{"compound": "Ti2WO6", "space_group": "C2/m", "system": "neutral Ti vacancy, Ti-rich", "method": "r2SCAN+U", "total magnetic moment change ΔM [μB]": -4}
{"compound": "Fe4Bi2O9", "space_group": "Pbam, No. 55", "system": "neutral iron monovacancy, Wyckoff position 4e at (0, 0, 0.26), Fe-rich limit", "method": "r2SCAN+U", "total magnetic moment change ΔM [μB]": 4}
{"compound": "chalcopyrite ZnGeAs2", "space_group": "I-42d", "system": "neutral Ge vacancy, Ge-rich", "method": "r²SCAN", "remark": "ends as As on Ge's site beside a vacancy of As", "total magnetic moment change ΔM [μB]": 0.0}
{"compound": "chalcopyrite zinc tin nitride", "system": "neutral zinc monovacancy, Zn-rich conditions", "method": "r²SCAN", "total magnetic moment change ΔM [μB]": 0.0}
{"compound": "CaLaFeVO6", "space_group": "Pc", "system": "neutral La vacancy, La-rich", "method": "r2SCAN+U", "total magnetic moment change ΔM [μB]": 1}
{"compound": "scheelite SrWO4", "space_group": "I41/a", "system": "neutral W vacancy, W-rich", "method": "r²SCAN", "total magnetic moment change ΔM [μB]": 0.0}
{"compound": "CdMgTe2", "space_group": "Pmc2_1, No. 26", "system": "neutral magnesium monovacancy, Mg-rich conditions", "method": "r2SCAN+rVV10", "total magnetic moment change ΔM [μB]": 0.0}
{"compound": "double perovskite CoSr2TeO6", "system": "neutral oxygen monovacancy, Wyckoff position 4e at (0.2, 0.01, 0.26), O-rich limit", "method": "r2SCAN+U", "total magnetic moment change ΔM [μB]": 0.0}